{"formula": "few-layer H-MoTe2 (3 layers, AbA BaB AbA stacking order)", "case": "stacking listed bottom to top, anions in uppercase", "xc": "r2SCAN+rVV10", "remark": "not checked against measurements", "share of the conduction band minimum on layer 2 from the bottom [%]": 50, "share of the conduction band minimum on layer 3 from the bottom [%]": 25}
{"formula": "3-monolayer-thick GaS film stacked AbbA/BccB/CaaC from bottom to top", "case": "stacking listed bottom to top, anions in uppercase", "xc": "HSE06 on r2SCAN+rVV10 geometries", "remark": "not checked against measurements", "share of the conduction band minimum on layer 2 from the bottom [%]": 52, "share of the conduction band minimum on layer 3 from the bottom [%]": 25}
{"formula": "3-layer stack of MoSi2N4 in AbBcBbA BcCaCcB AbBcBbA stacking", "case": "stacking listed bottom to top, anions in uppercase", "xc": "r2SCAN+rVV10", "remark": "not checked against measurements", "share of the conduction band minimum on layer 2 from the bottom [%]": 100, "share of the conduction band minimum on layer 3 from the bottom [%]": 0.00}
{"formula": "stack of MoSe2, WSe2 and WSe2 (bottom to top) in AbA BcB CaC stacking", "case": "stacking sequence read from the bottom up, capital letters denote anions, lattice-matched by strain", "xc": "rev-vdW-DF2 with spin-orbit coupling", "remark": "not checked against measurements", "share of the conduction band minimum on layer 2 from the bottom [%]": 33, "share of the conduction band minimum on layer 3 from the bottom [%]": 8}
{"formula": "3-layer stack of BN in Ab Bc Ca stacking", "case": "stacking listed bottom to top, anions in uppercase", "xc": "HSE06 on r2SCAN+rVV10 geometries", "remark": "not checked against measurements", "share of the conduction band minimum on layer 2 from the bottom [%]": 44, "share of the conduction band minimum on layer 3 from the bottom [%]": 40}
{"formula": "stack of α-In2Se3-type In2S3 (fourfold side down), α-In2Se3-type In2S3 (fourfold side up) and α-In2Se3-type In2S3 (fourfold side down) (bottom to top) in AbBcA BcAaB AbBcA stacking", "case": "stacking listed bottom to top, anions in uppercase", "xc": "HSE06 on r2SCAN+rVV10 geometries", "remark": "not checked against measurements", "share of the conduction band minimum on layer 2 from the bottom [%]": 47, "share of the conduction band minimum on layer 3 from the bottom [%]": 44}
{"formula": "a 3-layer stack of WSe2 in AbA CaC AbA stacking", "case": "sites lettered from the bottom, anions in capitals", "xc": "HSE06 on r2SCAN+rVV10 geometries", "remark": "not checked against measurements", "share of the conduction band minimum on layer 2 from the bottom [%]": 54, "share of the conduction band minimum on layer 3 from the bottom [%]": 23}
{"formula": "a stack of α-In2Se3 (fourfold side up), α-In2Se3 (fourfold side down) and α-In2Se3 (fourfold side down) (bottom to top) in AcBbA CbBaC AbBcA stacking", "case": "sites lettered from the bottom, anions in capitals", "xc": "r2SCAN+rVV10", "remark": "not checked against measurements; rough, as the gap is nearly or fully closed", "share of the conduction band minimum on layer 2 from the bottom [%]": 52, "share of the conduction band minimum on layer 3 from the bottom [%]": 5}